| Crystal | System | Method | Remark | Se 3d5/2 XPS peak shift in binding energy, referenced to Se with 2 bonded H neighbours in H2Se vapour [eV] |
|---|---|---|---|---|
| bare alpha-Al2O3 (0001) | Se atom (bonded to 2 H, and to Al of the surface) of intact adsorbed H2Se, surface coverage 0.73 nm⁻² | PBEsol ΔSCF on r2SCAN+rVV10 geometries | not checked against measurements; at best metastable, as a reacted form is lower | -0.49 |